First-principles data

[HSE06 hybrid DFT] La₄AsTe₇ (P-4m2, no. 115), neutral hydrogen in an interstitial position, 24 atoms per supercell, pure elements as reference (remark: doubtful: it includes the strain energy of another functional's geometry): defect formation energy = 1.5 eV
[PET-OMat-S (machine-learned potential)] RuCo2Ni3Al6 (I4mm), neutral Al vacancy (site 3 of 3), 24-atom cell, from the pure elements: defect formation energy = 2.8 eV
[r2SCAN meta-GGA] CdCu₄Yb (F-43m, no. 216), neutral copper antisite on the cadmium site, 24 atoms per supercell, pure elements as reference: defect formation energy = 0.6 eV
[r2SCAN meta-GGA] ZnAgAu₆Sr₂ (C2/m, no. 12), neutral vacant gold site (site 1 of 2), 30 atoms per supercell, pure elements as reference: defect formation energy = 0.6 eV
[DFT-LDA] Y₃Mg₈Ca (P3m1, no. 156), neutral carbon in an interstitial position, 36 atoms per supercell, pure elements as reference (remark: doubtful: it includes the strain energy of another functional's geometry): defect formation energy = 0.6 eV
[rVV10] VCl₂I (Amm2, no. 38), neutral iodine antisite on the chlorine site (site 2 of 3), 32 atoms per supercell, pure elements as reference: defect formation energy = 0.9 eV
[HSE06 hybrid DFT] Zr₂CuNaF₁₁ (P-1, no. 2), neutral argon in an interstitial position, 30 atoms per supercell, pure elements as reference (remark: doubtful: it includes the strain energy of another functional's geometry): defect formation energy = 1.9 eV
[optB88-vdW] Zn₃Cu₂PtHf₃ (P31m, no. 157), neutral carbon in an interstitial position, 27 atoms per supercell, pure elements as reference (remark: doubtful: it includes the strain energy of another functional's geometry): defect formation energy = 0.0 eV
[PET-OMat-S (machine-learned potential)] HgCu₂Br₃I (Cm, no. 8), neutral vacant bromine site (site 2 of 2), 35 atoms per supercell, pure elements as reference: defect formation energy = 1.4 eV
[DFT (PBEsol)] Mn₂CaBaO₅ (P4/mmm, no. 123), neutral vacant manganese site, 36 atoms per supercell, pure elements as reference (remark: not the ground state): defect formation energy = 2.1 eV
[r2SCAN+D4] AlSr₃O₄H (I4/mcm, no. 140), neutral vacant strontium site (10-fold site), 36 atoms per supercell, pure elements as reference: defect formation energy = 8.8 eV
[r2SCAN meta-GGA] Cu₃Pd₃Mg₂ (Pmmm, no. 47), neutral magnesium antisite on the copper site (next to 4 Cu, 4 Mg and 4 Pd), 32 atoms per supercell, pure elements as reference: defect formation energy = -0.2 eV